DFT results

| formula | space group | method | G-modulus [GPa] | modulus of elasticity [GPa] | Poisson's ratio | ρ [g/cm3] | bulk modulus B [GPa] | universal anisotropic index | experiment |
|---|---|---|---|---|---|---|---|---|---|
| orthorhombic CaPdPt | Imma | DFT-r2SCAN | 51.7 | 136 | 0.32 | 10.1 | 126 | 0.31 | - |
| monoclinic NaCdSbS3 | C2/c | DFT-r2SCAN | 15.0 | 37.0 | 0.24 | 4.15 | 22.4 | 0.21 | NaCdSbS3 (monoclinic): density = 4.23 g/cm³ (X-ray density from unit cell) |
| Na6SrI8 | Fm-3m | r²SCAN+rVV10 | 9.7 | 24.3 | 0.25 | 3.89 | 16.2 | 0.34 | - |
| tetragonal Sr9In4 | I4/m | DFT-r2SCAN | 7.6 | 20.4 | 0.34 | 3.97 | 21.8 | 5.0 | - |
| orthorhombic La2Pd2Au | Cmmm | DFT-r2SCAN | 17.7 | 49.4 | 0.40 | 9.55 | 80.4 | 2.3 | - |
| tetragonal ScZrCu4Al2 | P4/mmm | DFT-r2SCAN | 59.4 | 155 | 0.30 | 6.26 | 130 | 0.70 | - |
| Mn3Fe | Immm | DFT-r2SCAN | 76.6 | 180 | 0.17 | 7.28 | 90.2 | 1.6 | - |
| orthorhombic Y3InTe2 | Immm | r²SCAN+rVV10 | 33.9 | 85.7 | 0.26 | 6.02 | 60.5 | 2.1 | - |